Calculated properties

1. CuGaAl in P4/nmm: DFT (r2SCAN) dip position in the reflection spectrum 600 nm, reflectance at the dip minimum 43 %
2. SrLa2P in R3m: r2SCAN+rVV10 magnetisation μ_0M 0.063 T, DOS spin polarization at E_F -35 %
3. K2Cu2US4 in C2/m: hybrid DFT (HSE06) calculated VBM–CBM gap 2.13 eV
4. C8H7Cl2N3S in P-1: hybrid DFT (HSE06) calculated E_g (direct) 3.04 eV, calculated E_g^SOC 2.93 eV